Computed values

compound; symmetry; system; theory; result
monoclinic Y2InCu3O6; C2/m, no. 12; external pressure of 8 GPa; PET-MAD-S 1.6+D3(BJ) (machine-learned potential); atomic volume 13.8 A^3/atom
trigonal ordered MgSe0.5Te0.5; P3m1, no. 156; -; LMBJ; calculated minimum direct band gap 2.902 eV
Cs3Bi2Br9 perovskite; -; (0001) in-plane biaxial strain of +3%; rev-vdW-DF2; "E_strained − E_unstrained 4.841 meV per atom; direction-averaged in-plane stress σip (positive for tension) 0.604 GPa"
orthorhombic SnSi2CGe2; Imm2, no. 44; -; PET-MAD-S 1.6 (machine-learned potential); atomic volume 19.1 A^3/atom